Simulation summary

single Ir adatom at an A step (with a square microfacet) of Al(111) by r2SCAN+rVV10 (remark: this method missed its lab check on metal adatoms; one such structure, met by chance) => adsorption energy relative to the gas-phase atom after incorporation into or restructuring of the surface -9.244 eV